Σ27 (115)[1-10] symmetric tilt grain boundary in bcc Ta by r2SCAN meta-GGA (remark: may depend on the cell's size) → minimum Ta–Ta separation 2.64 Å